Task: estimate the r2SCAN on HSE06 geometries result for a Cl atom occupying an O lattice site neighboring H in an interstitial position (Cl_O–H_i) in alpha-Al2O3 in R-3c (charge +1, spin 1/2, about C1 symmetry, nucleus: Al with 5 O at 1.78 to 2.04 Å, 1 H at 1.83 Å and 1 Cl at 2.26 Å, 1.83 Å from the atom with the most spin) (remark: this charge is never the stable one; the isotropic part lacks core polarization).
Answer: isotropic component of the aluminum-27 hyperfine interaction -25.3 MHz and axial hyperfine coupling constant b of ²⁷Al with A∥ = a + 2b 5.34 MHz